Simulation summary

Formula & System & Theory & Remark & Result \\
\hline
the reaction Cu(hfac)* + O* → Cu* + CF3C(O)2CHC(CF3)O* on Cu(111) & hfac: hexafluoroacetylacetonate & optB88-vdW//rev-vdW-DF2 & this method puts whole depositions too far uphill & reaction energy E$_{rxn}$, non-interacting separate adsorbates 0.50 eV \\
gas-phase reaction AsCl2(NHtBu) → AsCl2 + NHtBu & - & r2SCAN-D4//PBE0-D3(BJ) & not checked against measurements & bond dissociation enthalpy (BDE) at 298 K 254.9 kJ/mol \\
Ga-doped wurtzite Al$_{0.67}$Sc$_{0.33}$N with Ga on 50% of cation sites & σ = 0, single SQS configuration, Ga$_{24}$Sc$_{16}$Al$_8$N$_{48}$ & LDA & - & stiffened longitudinal acoustic velocity along c 7.33 km s⁻¹ \\
amorphous Nb2O5 & one Ne atom, at one cell's bottleneck, in a ring of 5 Nb and 5 O atoms, centred 2.13 Å from the nearest atom of the undisturbed glass, closest contact Ne to O 2.33 Å & transition-state theory on r2SCAN+rVV10 & not checked against measurements; a learned potential made the glass; uncertain by an order of magnitude or more; a real film may be far more permeable & log10 permeability coefficient (mol m⁻¹ s⁻¹ Pa⁻¹) for that cell at 25 °C, dilute gas -25.1; log10 permeability coefficient (mol m⁻¹ s⁻¹ Pa⁻¹) for that cell at 200 °C, dilute gas -21.0; log10 permeability coefficient (mol m⁻¹ s⁻¹ Pa⁻¹) for that cell at 400 °C, dilute gas -18.9 \\